First-principles data

(100)-oriented CaMgP surface (I4/mmm, tetragonal), 8.2 Å thick by DFT-HSE06 → IP 3.25 eV
Ge2Sb4S3Te5 (Cm, monoclinic), Se at the S position (site 1 of 3), 1 in every 9 substituted by rVV10 → calculated energy of the lowest unoccupied state relative to the highest occupied state 0.000 eV
(110)-oriented Hf2TaMoSi2 surface (Pmc2_1, orthorhombic), 9.7 Å thick by r2SCAN+D3(BJ)-ATM+SOC → electronic DOS in a window of about ±0.2 eV centered on the Fermi energy 0.588 states/eV per atom
FeAuSb4 (P2_1/c, monoclinic) by MACE-MPA-0 (machine-learned potential) (remark: without LO-TO splitting) → top zone-centre optical mode 225 cm-1